At the r2SCAN+rVV10//rev-vdW-DF2 level, IrF6* → IrF5* + F* on Ir(111) precovered with 5.8 CO/nm² (1.03 nm² of surface per periodic cell) (remark: the same calculation in rev-vdW-DF2 missed its lab check on clean surfaces' barriers; it binds differently on the clean surface) shows a ΔΔE_TS (covered − clean, each vs. gas phase) of -0.12 eV.

According to RPBE//rev-vdW-DF2, HCOOH* → CHOH* + O* on Mo(110) precovered with 1.7 C6H6/nm² (1.75 nm² of surface per periodic cell) (remark: the barrier may be too high, as the path starts above the reactants' lowest state; the clean surface's cell may differ in width) has a ΔΔE_TS (covered − clean, each vs. gas phase) of 0.11 eV.

According to r2SCAN+rVV10//rev-vdW-DF2, dissociation of adsorbed O2 into 2 adsorbed O on Rh(111) precovered with 2.5 N,N'-dimethylacetamidinate per nm² (1.57 nm² cell, Me-amd: N,N'-dimethylacetamidinate) (remark: the same calculation in rev-vdW-DF2 missed its lab check on clean surfaces' barriers; the slab's lower magnetic state isn't used; the clean surface's value is doubtful; the clean surface's cell may differ in width) has a ΔΔE_TS (covered − clean, each vs. gas phase) of -0.34 eV.

At the r2SCAN+rVV10//rev-vdW-DF2 level, CH3OH(ads) → CH3O(ads) + H(ads) on Ru(0001) with 0.6 nm⁻² of preadsorbed para-cymene (1.59 nm² cell, cymene: p-cymene) (remark: the same calculation in rev-vdW-DF2 missed its lab check on clean surfaces' barriers; the clean surface's cell may differ in width) shows a ΔΔE_TS (covered − clean, each vs. gas phase) of 0.00 eV.